Calculated properties

Formula  Space group  Case  Theory  Remark  Result
gaseous Mo(NtBu)H⁺  -  triplet, cation of: (tert-butylimido)hydridomolybdenum  PBE0-D3(BJ)//ωB97X-D3(BJ)  the singlet is spin-contaminated, so the true gap is probably about twice this  singlet–triplet splitting ΔEST (singlet minus triplet, no ZPE) 0.37 eV
an extra Al atom in amorphous Ta4N  -  relaxed from the largest voids, mean over sites  RPBE on r2SCAN geometries  not checked against measurements; a learned potential made the glass  insertion energy relative to bulk Al -0.33 eV
zinc-blende gallium(III) arsenide  -  substitutional La on the Ga site, uncharged defect, lanthanum relaxed away from the ideal site  HSE06  from a small supercell, whose images affect the defect strongly  lanthanum–arsenic separation (3 closest As atoms neighbouring La or its initial position) 2.77 Å; d(La–As) for the 4th closest As atom among the neighbours of La and of its initial site 3.16 Å
bare Co(0001) slab  -  O atom (in C5MoO5; bonded to C, and to Co of the surface; one of 2 alike) of reacted Mo(CO)6 (split into C5MoO5 (on Co) and CO (on Co)), at a coverage of 1.19/nm²  r2SCAN ΔSCF on r2SCAN+rVV10 geometries  not checked against measurements; other products may be lower  shift in oxygen 1s binding energy, referred to the vacuum level by adding the adsorbate-free surface's work function, from that of oxygen bonded to carbon in molybdenum hexacarbonyl vapor -3.68 eV; initial-state part of the O 1s shift (relative to O bonded to C in gaseous hexacarbonylmolybdenum, after adding the adsorbate-free surface's work function) -0.62 eV; final-state (screening) part of the O 1s shift (relative to O bonded to C in gaseous hexacarbonylmolybdenum, after adding the adsorbate-free surface's work function) -3.06 eV
splitting of surface-bound C2H2 into 2 surface-bound CH fragments on iridium(111) with a pre-existing zinc coverage of 15.5 atoms per nm²  -  cell cross-section 1.03 nm^2  optB88-vdW//rev-vdW-DF2  not checked against measurements  energy of reaction with all species adsorbed separately 1.80 eV
Si0.5Ge0.5(100), with OH on each dimer's Si and H on its Ge, on alternate sides of the row, after replacing 3.3 OH per nm² by F  -  reaction OH(surface) + HF(g) → F(surface) + H2O(g), 1.23 nm^2 surface supercell  rev-vdW-DF2//r2SCAN+rVV10  r2SCAN+rVV10 missed its lab check on metals; one random arrangement of the alloy  average reaction energy from zero to this coverage -0.38 eV; average reaction energy from 2.4 per nm² to this coverage -0.36 eV
gas-phase ion-pair formation e⁻ + Ta(O)H(OiPr)2 → Ta(O)H(OiPr)⁻ + OiPr⁺ (rearranged) + e⁻  -  -  r2SCAN-D4//ωB97X-D3(BJ)  not checked against measurements  0 K thermochemical limit for the reaction 10.01 eV
CH3NCH2* on Si-terminated NbSi2(10-12)  -  -  r2SCAN+rVV10//rev-vdW-DF2  the same calculation in rev-vdW-DF2 missed its lab check  E_ads (negative if bound) -1.97 eV; formation energy relative to CH4(g), NH3(g) and H2(g) 1.52 eV
CH2C(O)CHC(CH2)O(a) → CH2C(CH)O(a) + CH2CO(a) on the nickel (111) surface  -  -  r2SCAN+rVV10//rev-vdW-DF2  not checked against measurements  energy of reaction with all species adsorbed separately 1.05 eV
clean α-Al2O3(0001) surface  -  surface Al atom (bonded to 5 O; 1.5 Å below the adsorbate-free surface's top heavy atom) beside intact adsorbed BCl3, at a coverage of 0.73/nm²  HSE06 ΔSCF on r2SCAN+rVV10 geometries  its lab check passed, but had no case like this; its calibration, in a metal, may not carry over; at best metastable, as a reacted form is lower; a bond of the surface opens  Al 2p3/2 XPS binding energy referred to the vacuum level of the surface before adsorption and calibrated to a single measured peak 78.89 eV
CaF2-type cobalt disilicide  -  substitutional Cd on the Co site  PBEsol  not checked against measurements  formation energy relative to the unstrained crystal at -1.5% hydrostatic volume strain 286 meV; formation energy relative to the unstrained crystal at +1.5% hydrostatic volume strain -280 meV; E_f(ε) − E_f(0) for biaxial strain ε = -2% in the (001) plane 248 meV; E_f(ε) − E_f(0) for biaxial strain ε = +2% in the (001) plane -346 meV; strain-induced shift in formation energy, uniaxial stress along [100], ε = -1% 41 meV; strain-induced shift in formation energy, uniaxial stress along [100], ε = +1% -50 meV
gaseous Al(EtCp)  -  -  PBE0-D3(BJ)  -  magnitude of the electric dipole moment, μ 1.40 D; energy of the highest occupied molecular orbital (HOMO) -5.90 eV; calculated HOMO-LUMO gap 5.58 eV; zero-point vibrational energy (ZPVE) 368.7 kJ mol⁻¹; standard molar entropy at 298 K 364 J/(mol K)
Mn substitution for Mo at the (112)[1-10] symmetric tilt GB in C11b-type MoSi2  -  one solute per 0.82 nm² of GB, occupying the Mo site that is most compressed  r²SCAN  not checked against measurements  bulk-to-segregation-site energy difference for the solute, substitutional in bulk MoSi2 as reference (negative = exothermic segregation) -0.23 eV
LaCoGe3  I4mm  r2SCAN structure  r²SCAN  -  specific Sharvin conductance, (001) plane 0.375 ×10¹⁵ S/m²; specific Sharvin conductance, (100) plane 0.332 ×10¹⁵ S/m²; specific Sharvin conductance, (110) plane 0.330 ×10¹⁵ S/m²; specific Sharvin conductance, (101) plane 0.355 ×10¹⁵ S/m²; specific Sharvin conductance, (111) plane 0.341 ×10¹⁵ S/m²
a-In-Zn-O (cation ratio In:Zn = 1:2)  -  O atom (bonded to 1 In and 3 Zn; to 2 In and 2 Zn without the defect; 1.89 Å from the defect) at an O vacancy holding one H (charge -1; as H on metal; the missing O was bonded to 2 In and 2 Zn; nearest metals Zn at 1.9 Å, Zn at 2.0 Å, In at 2.2 Å, In at 2.4 Å and Zn at 3.3 Å)  r²SCAN  not checked against measurements; a learned potential made the glass; it may ionize in a larger cell; metals trap two of the electrons, and in HSE06 such forms are almost never as stable as charge +1; without the cell's charged background, about 0.2 eV higher per unit of positive charge; with the core hole its sign may differ  O 1s binding energy shift in the initial-state approximation, relative to the O mean in the pristine film 0.09 eV; initial-state contribution to the O 1s binding energy shift, referenced to the same atom with no defect present 0.15 eV
copper disulphide  Pnnm, No. 58  -  PBEsol + Boltzmann transport  the same calculation in r2SCAN missed its lab check  EMFP at 295 K, ∥ a (ρλ product / phonon-limited resistivity) 6.14 nm; EMFP at 295 K, ∥ b (ρλ product / phonon-limited resistivity) 6.31 nm; λc at 295 K, electron mean free path from (ρλ)_c/ρph,c 6.02 nm; a-axis electron mean free path at 295 K (current-weighted average) 6.53 nm; current-weighted electron mean free path along the b axis at 295 K 6.58 nm; c-axis electron mean free path at 295 K (current-weighted average) 6.56 nm
gaseous ZnMe2(thf)  -  name: dimethyl(tetrahydrofuran)zinc  ωB97M-V without VV10//ωB97X-D3(BJ)  not checked against measurements  static isotropic electronic polarizability α_iso 15.4 Å^3
m-Hf0.5Zr0.5O2 (010) slab in vacuum (P21/c, 6 cation layers)  -  hafnium planes alternating with zirconium planes, each surface having 1 oxygen atom(s) per 27 Å² cell replaced with 2 chlorine atoms apiece  r2SCAN+rVV10  not checked against measurements  avg. Cl bond length (Cl CN = 2, higher-E_vac side) 2.57 Å; ⟨q_Bader⟩ of Cl bound to 2 cations at the higher-E_vac surface -0.64 e; avg. O bond length (O CN = 2, higher-E_vac side) 1.93 Å; ⟨q_Bader⟩ of O bound to 2 cations at the higher-E_vac surface -1.15 e; avg. O bond length (O CN = 3, higher-E_vac side) 2.08 Å; ⟨q_Bader⟩ of O bound to 3 cations at the higher-E_vac surface -1.31 e
hexafluorobutadiene adsorbed on Si(111), with one H on each top Si atom  -  molecular adsorption, coverage 0.87 nm⁻²  RPBE-D3//r2SCAN+rVV10  not checked against measurements  adsorption energy E_ads (negative = exothermic) -0.23 eV
polar orthorhombic (Pca21) ZrO2 with Y on 6.25% of the cation sites and Nb on 6.25% of the cation sites  -  (001) film at 0% biaxial strain, one quasi-random Zr28Y2Nb2O64 cell, uniform polarization reversal with oxygen crossing the cation planes, through Pbcm  r²SCAN  the same calculation in r2SCAN+rVV10 missed its lab check; real films switch at far lower fields  Ec (intrinsic, max. path slope, forward) 14.6 MV/cm; homogeneous-switching coercive field from the path's steepest slope, backward 14.6 MV/cm
Si dopant on the Hf site at the 180° (010) domain wall in orthorhombic Pca2_1 HfO2  -  tetragonal order retained and polar layers in registry across the DW, defect charge 0, site (0, 0, 0) of the nonpolar reference cell, 1 defect/53 Å² of DW, DW propagation by intra-tetrahedral O displacement  r2SCAN+rVV10  not checked against measurements; the wall slides freely from some places  overall migration barrier of the domain wall past the defect in the easier direction 1.204 eV; highest overall energy barrier for domain-wall motion past the defect in the harder direction 1.205 eV
the reaction Co(CH2CHCH2)(CO)3* → Co(CH2CHCH)(CO)3* + H* on Co/Si-terminated CoSi(100) precovered with 14.1 Si per nm²  -  1.56 nm² cell  RPBE//rev-vdW-DF2  the surface itself rearranges; the clean surface was searched harder than the layer; the clean surface's cell may differ in width; it binds differently on the clean surface  transition-state destabilisation relative to the clean surface, both energies referenced to the gas (positive = less stable) 1.11 eV
amorphous In-Ga-Zn oxide (In:Ga:Zn = 2:1:2)  -  O atom (bonded to 3 In and 1 Ga; 2.88 Å from the defect) at an O vacancy holding one H (charge +1; as H on metal; the missing O was bonded to 2 In, 1 Ga and 1 Zn; nearest metals Zn at 1.9 Å, In at 2.2 Å, Ga at 2.4 Å, In at 2.6 Å and Zn at 3.1 Å)  r²SCAN  not checked against measurements; a learned potential made the glass; without the cell's charged background, about 0.2 eV higher per unit of positive charge; with the core hole its sign may differ  O 1s binding energy shift in the initial-state approximation, relative to the O mean in the pristine film 0.37 eV; initial-state contribution to the O 1s binding energy shift, referenced to the same atom with no defect present 0.24 eV
unsupported 2-cation-layer ZrO2 (110) slab cleaved from the tetragonal P42/nmc phase  -  each surface loses 2 O per 26 Å² cell and gains 2 F per O lost, hkl referred to a 3.6 × 3.6 × 5.2 Å cell  r2SCAN+rVV10  not checked against measurements; the film left that phase as it relaxed, and what it became depends on the search  cation-plane spacing d(1–2), numbered from the outermost plane, mean of top and bottom 2.825 Å
zirconium mononitride  Fm-3m, No. 225  Si diffusing by the vacancy mechanism, replacing nitrogen, with a nitrogen-site vacancy as its partner  RPBE on r2SCAN geometries  not checked against measurements; activation energies built on it missed their lab check  barrier to long-range 3D migration 3.21 eV; highest transition-state energy among the impurity hops, referenced to the ground-state impurity–vacancy complex 3.21 eV
a shorted capacitor of wurtzite GaN (0001) between Rh(111) electrodes  -  8 cation planes thick, fcc Rh strained to fit the film, abrupt single-domain model, planes counted from the interface that the polarization points away from  r2SCAN+rVV10  not checked against measurements  out-of-plane component of the cation–anion relative polar displacement for cation layer 1 0.62 Å; out-of-plane component of the cation–anion relative polar displacement for cation layer 2 0.64 Å; out-of-plane component of the cation–anion relative polar displacement for cation layer 3 0.64 Å; out-of-plane component of the cation–anion relative polar displacement for cation layer 4 0.64 Å; out-of-plane component of the cation–anion relative polar displacement for cation layer 5 0.64 Å; out-of-plane component of the cation–anion relative polar displacement for cation layer 6 0.64 Å
a-In–Ga–Zn–O with cation ratio In:Ga:Zn = 4:2:3  -  Ga atom (bonded to 4 O; 3.61 Å from the defect) at interstitial H (charge -1; as H on metal; nearest metals Zn at 1.7 Å, In at 2.0 Å, Zn at 2.4 Å, Ga at 3.2 Å and In at 3.2 Å)  LAK on r2SCAN geometries  such values missed their lab check; a learned potential made the glass; usually not the lowest form at this charge  nuclear quadrupole coupling constant C_Q of ⁷¹Ga 15.8 MHz
gaseous As(vinyl)  -  name: vinylarsenic  binary-encounter-Bethe (BEB) theory on Hartree-Fock orbitals with an ωB97M-V threshold  not checked against measurements  maximum total electron-impact ionization cross section 8.83 Å²; electron energy at which the ionization cross section peaks 63 eV
TiCl4 adsorbed on the clean RuAl(110) surface  -  coverage 1.00 per nm², reacted: split into TiCl3 (on Al and Ru) and Cl (on Al and Ru), 1 Ti-Cl bond opened  r2SCAN+rVV10  this method missed its lab check; other products may be lower  adsorption energy of the reacted state relative to the gas-phase molecule (negative if exothermic) -3.16 eV
gaseous CH2C≡CH  -  name: propargyl radical  ωB97M-V//ωB97X-D3(BJ)  -  IP_ad 8.61 eV; adiabatic electron affinity 0.92 eV
gaseous Ni(PMe3)3  -  -  PBE0-D3(BJ)  -  coordination bond length Ni-P, central atom to ligand 2.112 Å; intrinsic atomic orbital charge on the central Ni -0.01 e; net Bader charge on the Ni center -0.11 e
Si_Ni in NiAl(110) (Al/Ni-terminated, site depth 4.2 Å)  -  -  rev-vdW-DF2  this method missed its lab check on pure metals  Si-for-Ni substitutional energy E_subst (reference states: pure solid Si, pure ferromagnetic solid Ni) 2.17 eV